DFT results

Compound; Space group; Theory; Electronic DOS in a window of about ±0.4 eV centered on the Fermi energy [states/eV per atom]
Ti2V4MoWGe4; Cm; r²SCAN; 0.637